First-principles data

## DyMoC2 (Pnma)
r2SCAN results
number of 5d electrons per dysprosium atom in filled states: 2.1
number of 4d electrons per molybdenum atom in filled states: 4.8
number of 2p electrons per carbon atom in filled states: 3.1
DOS-weighted average of E − EF over occupied C 2p states: -3.39 eV

## Hg2AsBr (Pmma)
r2SCAN+rVV10 shifted to the HSE06 gap results
theoretical onset energy in excess of the band gap Eg: 0.19 eV
direct optical absorption onset E_onset at 10 μm⁻¹: 2.06 eV
limiting efficiency of a 0.5-micrometre-thick solar cell based on the direct absorption spectrum: 26.6 %

## Ca2YMgTe4 (P2/m, no. 10)
r2SCAN+rVV10 results
average volume of calcium atoms by Bader partitioning: 14.7 Å³
average volume of yttrium atoms by Bader partitioning: 17.1 Å³
average volume of magnesium atoms by Bader partitioning: 7.1 Å³
average volume of tellurium atoms by Bader partitioning: 45.9 Å³

## Cs3Pa2UAs6 (C2/m, no. 12)
r2SCAN+rVV10 results
electron effective mass mn* (density of states): 13 m_e
effective conduction band density of states (300 K): 1.1e+21 cm⁻³
energy of the next same-spin conduction band above the lowest conduction band: 0.00 eV
hole mass: 2.2 m_e
valence band DOS mass: 4.7 m_e
Nv at room temperature: 2.6e+20 cm⁻³